First-principles data

α-aluminum oxide, Fe_i, charge +1, spin 3/2, about Ci symmetry, nucleus: Al with 6 O at 1.84 to 1.98 Å, 3.68 Å from the atom with the most spin, mean of 2 alike / HSE06 (remark: the isotropic part lacks core polarization) / principal ²⁷Al hyperfine coupling of smallest magnitude: 2.09 MHz / intermediate-magnitude principal value of the ²⁷Al hyperfine tensor: 2.23 MHz / largest-magnitude principal value of the ²⁷Al hyperfine tensor: 3.73 MHz
wurtzite aluminum nitride, N_Al, charge -3, spin 1/2, about C1 symmetry, nucleus: Al with 4 N at 1.81 to 1.90 Å, 2.89 Å from the atom with the most spin / HSE06 (remark: the isotropic part lacks core polarization) / principal ²⁷Al hyperfine coupling of smallest magnitude: -15.8 MHz / intermediate-magnitude principal value of the ²⁷Al hyperfine tensor: -18.2 MHz / largest-magnitude principal value of the ²⁷Al hyperfine tensor: -20.0 MHz
monoclinic IGZO (P2/m), F_i–Al_Ga center, Ga and Zn ordered in rows, charge +2, spin 3/2, about C1 symmetry, nucleus: Al with 5 O at 1.82 to 1.96 Å and 1 F at 1.84 Å, part of the defect, 1.96 Å from the atom with the most spin / HSE06 (remark: the isotropic part lacks core polarization) / principal ²⁷Al hyperfine coupling of smallest magnitude: -8.47 MHz / intermediate-magnitude principal value of the ²⁷Al hyperfine tensor: -10.1 MHz / largest-magnitude principal value of the ²⁷Al hyperfine tensor: -10.7 MHz
α-quartz silica (P3_221), B_Si–Al_Si center, charge -1, spin 1/2, about C1 symmetry, nucleus: Al with 4 O at 1.70 to 1.84 Å, part of the defect, 1.84 Å from the atom with the most spin / HSE06 (remark: HSE06, which gave the structure, may spread the hole too far; the isotropic part lacks core polarization) / principal ²⁷Al hyperfine coupling of smallest magnitude: -22.0 MHz / intermediate-magnitude principal value of the ²⁷Al hyperfine tensor: -25.3 MHz / largest-magnitude principal value of the ²⁷Al hyperfine tensor: -25.5 MHz